Calculated properties

methylated amorphous SiO2 as a model for SiOCH, with 2.8 Si–CH3 nm⁻² and 1.4 OH nm⁻², pyrrole adsorbed, 10 Pa gas pressure, 1.45 nm² cell | transition-state theory on r2SCAN+rVV10 (remark: not checked against measurements; one patch of a glass that a learned potential made; the slab may have a lower form) | base-10 logarithm of the equilibrium fractional coverage of the intact adsorbate at 250 °C, without reactions: -6.1
clean Cu(111) surface, (cyclopentadienyl)tris(dimethylamido)hafnium adsorbed on a full inhibitor layer of aniline (bound by aniline → C6H6N* + ½ H2; 5.4 per nm²), less one molecule per cell,, 10 Pa gas pressure, 1.48 nm² cell | transition-state theory on r2SCAN+rVV10 (remark: not checked against measurements; with estimated vibrations) | base-10 logarithm of the equilibrium fractional coverage of the intact adsorbate at 250 °C, without reactions: -10.3